rigid-ion Morse (force field) gives Sr2TiSnO6 (space group I4/m) (remark: doubtful: the cell and its end members may not have kept one structure) an energy of mixing ΔE_mix (reference states: SrTiO₃ and SrSnO₃, both in space group I4/mcm) of -0.933 meV per atom.